Simulation summary

According to DD-PBE0, Dy replacing Lu in pyrochlore Lu2Sn2O7 (1 in 8) (remark: doubtful) has a theoretical width of the largest electronic gap close to EF of 5.048 eV.